According to DFT-PBEsol, CuInSnTeSe3 (P1) has an energy of mixing from CuInSnTe4 and CuInSnSe4 in the I-4 structure of 5.690 meV/atom.